Computed values

Formula, System, Theory, d(C–H) at the transition state for the bond being cleaved [Å], Magnitude of the TS imaginary frequency with the slab atoms held fixed [cm-1], net Bader charge of the adsorbate at the transition state [e], ΔZPE‡ (forward) [eV]
surface reaction Rh(CH₂CHCH₂)₃_ads → Rh(CH₂CHCH₂)₂(CH₂CHCH)_ads + H_ads on Rh(111) with 10.2 × 10¹⁴ cm⁻² of preadsorbed O, slab cell with a surface area of 1.57 nm², rev-vdW-DF2, 1.61, 610, 0.60, -0.14